Simulation summary

The (11-20) surface of LaPt2PdSi2 in P-3m1 (10.5 Å film) was studied in HSE, where its calculated band gap equals 0.0 eV.
Within CHGNet 0.3.0 (machine-learned potential), Zn8BS9 in R3m (long dopant–dopant distance) is found to have a pairwise interaction energy ΔE_int (positive = repulsive) of -0.067 eV.
Al_Ti (q = 0) in TiAl2 in Pmmn (24-atom host supercell, Al-rich regime) was studied in GGA-PBEsol, where its E_form equals -0.5 eV.
ordered Sn1.5Ge0.5O3 in R3 was studied in HSE (remark: doubtful: it includes the strain energy of another functional's geometry), where its mixing energy relative to Sn2O3 and Ge2O3 in the R-3 structure equals 46.53 meV per atom.
A (110) slab of MgCu2SiS2Se2 in Fmm2 (5.5 Å thick layer) was studied in BEEF-vdW, where its ionization potential equals 6.1 eV.
Vac_Sb (q = 0) (site 4 of 4) in Bi2Sb4Te9 in P3m1 (45-atom simulation cell, with respect to the elemental phases) was studied in PET-MAD-S 1.6+D3(BJ) (machine-learned potential), where its E_form equals 1.7 eV.
Within r²SCAN, a neutral Ba vacancy (site 2 of 3) in Ba5LaO6 in C2/m (36-atom cell, from the pure elements) is found to have an E_form of 1.0 eV.
Within MACE-MPA-0 (machine-learned potential), In_Al (next to 9 Al and 3 Ni) in NiAl (nickel monoaluminide) in P-3m1 (site fraction 1/27) is found to have an energy of substitution of 1.4 eV.
Within HSE, Ni3Cu2Ga in Cmmm is found to have a density of states N(E) averaged over approximately EF ± 0.2 eV of 0.360 states/eV per atom.
BaSr2PbO5 in P-42m was studied in WC (remark: doubtful: it includes the strain energy of another functional's geometry), where its formation energy equals -2.2 eV/atom.
F_i (q = 0) in Cs2TcF6 in P-3m1 (27-atom simulation cell, with respect to the elemental phases) was studied in TM (remark: doubtful: it includes the strain energy of another functional's geometry), where its E_form equals -2.2 eV.
A (001) thin film of Au3Cu2 (t_film ≈ 13 Å, surface ∥ parent {111}_tet) was studied in r²SCAN (remark: doubtful), where its density of states N(E) averaged over approximately EF ± 0.2 eV equals 0.294 states/eV per atom.